## TiZr2Hf3N6 in Cm
MACE-MPA-0 (machine-learned potential) results
frequency of the lowest Γ-point optical mode (negative values denote imaginary frequencies): 90.39 1/cm

## tetragonal BTO in P4mm
DFT-PBE results
frequency of the lowest Γ-point optical mode (negative values denote imaginary frequencies): -131.9 1/cm
average high-frequency dielectric constant: 5.825
orientationally averaged refractive index in the long-wavelength limit: 2.413
refractive index difference n_e − n_o: -0.223
experimental value: electronic permittivity 5.76 (approximate, square of visible refractive index 2.4), refractive index 2.4 (perovskite), size of the birefringence 0.073 (tetragonal, single crystal, 293 K, average of four crystals, optically negative)

## L12 PdCu3 in Pm-3m, +2% biaxial strain in the (001) plane, other dimensions held
MEAM (force field) results
frequency of the lowest Γ-point optical mode (negative values denote imaginary frequencies): 109.6 1/cm

## Al2InN3 in Immm, at the lattice parameters of GaAl2N3
PET-MAD-S 1.6 (machine-learned potential) results
frequency of the lowest Γ-point optical mode (negative values denote imaginary frequencies): 163.2 1/cm

## CdMgTe2 in P-4m2, [001] axis strained uniaxially by +2.4%
DFT-PBEsol results
frequency of the lowest Γ-point optical mode (negative values denote imaginary frequencies): 43.44 1/cm

## W2MoSi6 in C222, -3% biaxial strain in the (010) plane, other dimensions held
PET-OMAD-S (machine-learned potential) results
frequency of the lowest Γ-point optical mode (negative values denote imaginary frequencies): 157.7 1/cm

## TiNbSr2O6 in I4/m
MACE-MPA-0 (machine-learned potential) results
frequency of the lowest Γ-point optical mode (negative values denote imaginary frequencies): -28.30 1/cm

## WMoSe4 in P-6m2, +1.6% biaxial strain in the (0001) plane
GFN1-xTB (tight binding) results
remark: doubtful: it relaxed to a cell whose proportions differ from the given one's by over 8%
frequency of the lowest Γ-point optical mode (negative values denote imaginary frequencies): 18.48 1/cm

## CdHgMg2Se4 in Pmm2, +1.5% shear strain between [010] and [100]
PET-OMAD-S (machine-learned potential) results
frequency of the lowest Γ-point optical mode (negative values denote imaginary frequencies): 24.75 1/cm

## Al3Ti3C5 in P6_3/mmc
SevenNet-0 (machine-learned potential) results
frequency of the lowest Γ-point optical mode (negative values denote imaginary frequencies): 56.50 1/cm

## La3Sn in Pm-3m
DFT-PBEsol results
frequency of the lowest Γ-point optical mode (negative values denote imaginary frequencies): 86.95 1/cm

## HgRh2Ag4Si in R3m
PET-OMAD-S (machine-learned potential) results
frequency of the lowest Γ-point optical mode (negative values denote imaginary frequencies): 56.56 1/cm

## Cd3SSeTe in P3m1
DFT-PBE results
frequency of the lowest Γ-point optical mode (negative values denote imaginary frequencies): 29.99 1/cm

## Li6S2HBr in C2
PET-OMat-S+D3(BJ) (machine-learned potential) results
frequency of the lowest Γ-point optical mode (negative values denote imaginary frequencies): -68.05 1/cm

## GeSi11 in C2
GFN1-xTB (tight binding) results
frequency of the lowest Γ-point optical mode (negative values denote imaginary frequencies): 101.9 1/cm

## CsCl-type NiBe, ε_biax = +0.8% in the (001) plane
DFT-PBEsol results
frequency of the lowest Γ-point optical mode (negative values denote imaginary frequencies): 494.1 1/cm